Calculated properties

[harmonic transition-state theory on RPBE//rev-vdW-DF2] the reaction SiH2I2* → SiHI2* + H* on Si-terminated hexagonal MoSi2(10-11) (remark: the saddle is mainly another motion than the bond's breaking; further bonds break past the saddle; the reactant is unbound in this method, so this means little): log10 of the forward rate coefficient in s⁻¹ at 200 °C = 9.2, log10 of the forward rate coefficient in s⁻¹ at 300 °C = 9.7, log10 of the forward rate coefficient in s⁻¹ at 400 °C = 10.1
[DFT (r2SCAN)] amorphous In-Ga-Zn oxide (In:Ga:Zn = 1:1:2), H atom (neighbours Zn at 1.64 Å (which has 3 O), Zn at 1.85 Å (4 O); nearest O at 2.53 and 2.61 Å) at interstitial H (charge -1; as H on metal; nearest metals Zn at 1.6 Å, Zn at 1.9 Å, Zn at 2.6 Å, Ga at 2.8 Å and Zn at 3.2 Å) (remark: such values missed their lab check, which had only other elements; a learned potential made the glass; usually not the lowest form at this charge): electric quadrupole coupling constant C_Q of the ²H nucleus = 0.044 MHz, asymmetry ηQ of the quadrupole coupling tensor = 0.72
[r2SCAN+rVV10//rev-vdW-DF2] decomposition of chemisorbed or physisorbed TiNI3 to surface-bound TiNI2 and I on N/Ti-terminated TiN(100) (remark: the same calculation in rev-vdW-DF2 missed its lab check): intrinsic activation energy of the surface step, from the adsorbed reactant = 0.34 eV
[DFT (r2SCAN)] ZB gallium(III) arsenide, substitutional Ti impurity at the Ga site (Ti_Ga), ground-state structure at each charge state q: relaxation volume of the defect with charge 0 = 5.9 Å^3, biaxial strain coefficient of the defect formation energy ((001) plane, tensile positive), lowest value over all orientations, charge state 0 = -41 meV/%, max. slope of formation energy vs. (001) biaxial tensile strain across orientational variants of the defect, charge 0 = -10 meV/%, strain sensitivity of the defect formation energy under [110] uniaxial tensile stress, signed minimum over orientations (q = 0) = -20 meV/%, strain sensitivity of the defect formation energy under [110] uniaxial tensile stress, signed maximum over orientations (q = 0) = -5 meV/%
[binary-encounter-Bethe (BEB) theory on Hartree-Fock orbitals with an ωB97M-V threshold] gaseous Zn(NEt2), name: (diethylamido)zinc (remark: not checked against measurements): σ_max (total electron-impact ionization) = 16.0 Å², electron energy at which the ionization cross section peaks = 76 eV
[ωB97M-V//ωB97X-D3(BJ)] reaction GeH3(NiPr2)(g) + e⁻ → GeH3⁺(g) + NiPr2(g) + 2e⁻ (remark: not checked against measurements): Eth (thermochemical, 0 K) = 10.81 eV
[optB88-vdW//rev-vdW-DF2] cyclo-[CCCCHCHCH] on Al-terminated Al3Ti(110) (remark: the same calculation in rev-vdW-DF2 missed its lab check): ΔE_form (ref. CH4(g) and H2(g)) = 7.47 eV
[RPBE + transition-state theory with r2SCAN vibrations] Al4Ca [I4/mmm], Ca on Al's site paired with one Al vacancy (remark: the same calculation in r2SCAN missed its lab check on diffusion in compounds): log10 Dd ∥ c (defect diffusivity in cm²/s, T = 300 °C) = -17.7
[transition-state theory on optB88-vdW//r2SCAN+rVV10] Mo(110) (clean surface), bis(tert-butylimido)bis(dimethylamido)molybdenum adsorbed on a full inhibitor layer of butanethiol (bound by BuSH → C4H9S* + ½ H2; 5.9 per nm²), less one molecule per cell,, in-plane cell area 1.54 nm² (remark: not checked against measurements; its electronic state is in doubt; with estimated vibrations): common logarithm of k_des in s⁻¹ for the molecularly adsorbed species leaving intact at 150 °C = 8.7, common logarithm of k_des in s⁻¹ for the molecularly adsorbed species leaving intact at 250 °C = 10.9, common logarithm of k_des in s⁻¹ for the molecularly adsorbed species leaving intact at 350 °C = 12.3
[PBE0-D3(BJ)//ωB97X-D3(BJ)] gas-phase dissociative electron attachment e⁻ + GaMe2(nBu) → GaMe(nBu) + CH3⁻ (remark: not checked against measurements): Eth (thermochemical, 0 K) = 3.19 eV
[rev-vdW-DF2] sublimation Al2(C4H7O3)2(Me)4(s) → Al2(C4H7O3)2(Me)4(g) (C4H7O3 has SMILES COC(=O)C(C)[O-]), molecular crystal, SG P21/c, 2 f.u./primitive cell, hypothetical packing modeled on the Ga analog (remark: this method missed its lab check on differences between like compounds; this functional's sublimation energies depend on the pseudopotentials): electronic sublimation energy (no vibrational corrections) = 148.5 kJ/mol, sublimation enthalpy ΔH_sub at 298 K = 141.6 kJ/mol, negative of the intermolecular lattice energy = 154.3 kJ/mol, monomer relaxation energy E(optimized) − E(crystal geometry) = -5.8 kJ/mol
[PBE0-D3(BJ)/SMD//B3LYP-D4] Si–Si bond scission by NH2O⁻ in water for the silicon model cluster Si(OH)3–SiH3, explicit solvation by 3 further H2O, 1 mol dm⁻³ etchant, by an associative mechanism (remark: this method missed its lab check; B3LYP-D4 and ωB97M-V disagree, so the saddle may be misplaced): effective activation Gibbs energy at 25 °C (maximum rise above the lowest preceding minimum, reactants included) = 54.2 kJ/mol, per-bond log10 TST rate (rate in s⁻¹) for 1 M etchant at T = 25 °C = 3.3